According to Boltzmann equation in r²SCAN+rVV10, ZnBeTe2 (space group P-4m2) has a Wigner coherence term as a fraction of the total lattice thermal conductivity at 300 K (r2SCAN, Boltzmann transport) of 0.19 %, a ratio of maximum to minimum directional lattice thermal conductivity at 300 K from the Boltzmann transport equation with the r2SCAN functional of 1.20, a 300 K lattice thermal conductivity (LTC) in the lowest-κ direction from r2SCAN Boltzmann transport calculations of 18.86 W/m-K, a mean ratio of phonon line width to phonon frequency at 300 K (DFT-BTE, r2SCAN) of 0.50 % and a r²SCAN+rVV10 κl,avg at T = 300 K of 21.4 W/m-K.
At the DFT (r2SCAN) level, Zr₅Al₃C₇ (space group P3m1) shows a formation energy per atom of -0.8 eV atom⁻¹.
According to AMSET without the carriers' screening of phonons (r²SCAN's bands fitted to HSE06's, with spin-orbit coupling), Ag₂MgGeTe₄ (space group I4̄2m) (temperature: 900, bands: hse06, carriers: holes, doping: 19) has an AMSET-predicted Seebeck coefficient α at nh = 10¹⁹ cm⁻³ and T = 900 K of 410 μV K⁻¹, a p-type PF_max (AMSET, 900 K) of 20.9 μW/(cm K²), a peak thermoelectric power factor (PF) for holes along the most favorable axis calculated with AMSET at 900 K of 23.2 μW/(cm K²), an AMSET p-type PF_best/PF_worst at 900 K and the optimal doping for the best axis of 1.4 and a ZT_max (p-type, T = 900 K, κph assumed) of 1.05.
At the r²SCAN+U level, CaMo2O4 (space group Fd-3m) shows a min ω_opt(Γ) over both magnetic orders of 129 cm-1 and a Γ-point spin-phonon shift of 52 cm-1.
According to an optimally tuned hybrid (PBE-based), LiHoSe₂ (space group R3̄m) (remark: 4f levels left out) has a computed lowest direct band gap minus fundamental band gap from the optimally tuned hybrid of 1.35 eV, a tuned short-range Hartree–Fock exchange fraction of 36.3 % and a Wannier function spread (tuning orbital) of 2.53 Å².
At the r²SCAN+rVV10 level, MgHg₄Se₅ (space group I4̄m2) shows a bulk modulus K of 50 GPa.
According to a learned potential, harmonic, on a structure that the potential relaxed and DFT didn't, NiAl₈Ge (space group Pmmm) has a minimum optical mode frequency at Γ from a machine-learning force field (MLFF, imaginary modes negative) of 7 cm-1, a highest Γ-point phonon frequency without LO-TO splitting (machine-learning potential) of 310 cm-1, a lowest vibrational wavenumber among modes that double the unit cell (machine-learned force field, negative when imaginary) of 7 cm-1, a largest imaginary phonon frequency from a machine-learning potential (given as negative, 0 if none) of 0 cm-1, a highest phonon frequency from a machine-learned interatomic potential of 354 cm-1 and a first moment of the normalised phonon DOS from a machine-learned potential of 203 cm-1.
At the strained cells' levels (r²SCAN, without spin-orbit coupling) level, α-Mg₃Sb₂ (temperature: 900, bands: hse06, carriers: holes, doping: 19) shows a hole deformation potential of 3.8 eV.